First-principles data

* KAgPaSe4 (space group P21/m): r²SCAN+rVV10 field gradient Vzz (K) 1.24 ×10²¹ V/m², field gradient's asymmetry (K) 0.56, quadrupole coupling size (K) 1.80 MHz, highest NQR line (K) 0.946 MHz, field gradient Vzz (Ag) -9.59 ×10²¹ V/m², field gradient's asymmetry (Ag) 0.35